First-principles data

PBE+D4 run on magnesium oxide (space group P6₃mc, no. 186), on the lattice of ZnO finished: calculated band gap = 3.45 eV [measured: unstrained MgO (rocksalt, Fm-3m): band gap 7.77 eV (300 K)]
PBE run on CGe₂Si (space group R3m, no. 160) finished: density = 4.522 g/cc, mean distance to the closest neighbouring atom = 2.126 Å, a-axis length = 3.610 Å, c-axis length = 18.10 Å, mean distance d_avg of the 4 nearest atoms from the C site = 2.131 Å